Simulation summary

formula & space group & system & theory & result \\
\hline
CuPtAsS2 & Cmc21 & holes & HSE06+SOC & highest power factor over relaxation time (with a coefficient of at least 100 microvolt per K, 600 K) 8.4 ×10¹⁰ W/(m K² s) \\
half-Heusler ScAuSn & No. 216 & holes & HSE06+SOC & highest power factor over relaxation time (300 K) 6.4 ×10¹⁰ W/(m K² s); highest power factor over relaxation time (600 K) 17 ×10¹⁰ W/(m K² s); highest power factor over relaxation time (900 K) 30 ×10¹⁰ W/(m K² s) \\